Calculated properties

r²SCAN+U predicts that VMnMg<sub>30</sub>O<sub>32</sub> in P4/mmm has an absolute value of the nuclear quadrupole coupling constant of vanadium of 0.315 MHz and a highest pure quadrupole resonance frequency of vanadium of 0.067 MHz.
r²SCAN+rVV10 gives monoclinic Rb₂KBi₂ in C2/c, no. 15 an absolute value of the nuclear quadrupole coupling constant of potassium of 1.50 MHz, a highest pure quadrupole resonance frequency of potassium of 0.755 MHz, an EFG tensor eigenvalue V<sub>zz</sub> for Bi of 66.8 ×10²¹ V/m², an electric field gradient asymmetry η at the bismuth nucleus of 0.64, an absolute value of the nuclear quadrupole coupling constant of bismuth of 682 MHz and a highest pure quadrupole resonance frequency of bismuth of 110 MHz.
r²SCAN+rVV10 predicts that In<sub>2</sub>BaSb<sub>2</sub> in R-3m has an absolute value of the nuclear quadrupole coupling constant of indium of 165 MHz, a highest pure quadrupole resonance frequency of indium of 27.5 MHz, an EFG tensor eigenvalue V<sub>zz</sub> for Sb of -13.7 ×10²¹ V/m², an electric field gradient asymmetry η at the antimony nucleus of 0.00, an absolute value of the nuclear quadrupole coupling constant of antimony of 180 MHz and a highest pure quadrupole resonance frequency of antimony of 54.1 MHz.
r²SCAN+U+rVV10 predicts that MnBiRbCl<sub>6</sub> in P-31c has an absolute value of the nuclear quadrupole coupling constant of bismuth of 20.3 MHz, a highest pure quadrupole resonance frequency of bismuth of 3.39 MHz, an EFG tensor eigenvalue V<sub>zz</sub> for Mn of -0.23 ×10²¹ V/m², an electric field gradient asymmetry η at the manganese nucleus of 0.00, an absolute value of the nuclear quadrupole coupling constant of manganese of 1.87 MHz and a highest pure quadrupole resonance frequency of manganese of 0.562 MHz.
DFT-r2SCAN gives NiPdAg in P4/nmm an absolute value of the nuclear quadrupole coupling constant of palladium of 16.4 MHz, a highest pure quadrupole resonance frequency of palladium of 4.91 MHz, an EFG tensor eigenvalue V<sub>zz</sub> for Ag of -0.29 ×10²¹ V/m² and an electric field gradient asymmetry η at the silver nucleus of 0.00.
r²SCAN+U gives CoLa<sub>2</sub>CaO<sub>6</sub> in P2<sub>1</sub>/c an absolute value of the nuclear quadrupole coupling constant of lanthanum of 58.7 MHz, a highest pure quadrupole resonance frequency of lanthanum of 12.5 MHz, an EFG tensor eigenvalue V<sub>zz</sub> for Co of 14.5 ×10²¹ V/m², an electric field gradient asymmetry η at the cobalt nucleus of 0.22, an absolute value of the nuclear quadrupole coupling constant of cobalt of 148 MHz and a highest pure quadrupole resonance frequency of cobalt of 31.5 MHz.
DFT-r2SCAN predicts that antiperovskite AlGd<sub>3</sub>C has an absolute value of the nuclear quadrupole coupling constant of aluminum of 0.666 MHz, a highest pure quadrupole resonance frequency of aluminum of 0.200 MHz and an EFG tensor eigenvalue V<sub>zz</sub> for C of 0.02 ×10²¹ V/m².
DFT-r2SCAN predicts that AlNaSeS in I2<sub>1</sub>2<sub>1</sub>2<sub>1</sub> has an absolute value of the nuclear quadrupole coupling constant of aluminum of 3.74 MHz, a highest pure quadrupole resonance frequency of aluminum of 1.01 MHz, an EFG tensor eigenvalue V<sub>zz</sub> for Se of 13.4 ×10²¹ V/m², an electric field gradient asymmetry η at the selenium nucleus of 0.67, an EFG tensor eigenvalue V<sub>zz</sub> for S of 6.84 ×10²¹ V/m² and an electric field gradient asymmetry η at the sulfur nucleus of 0.89.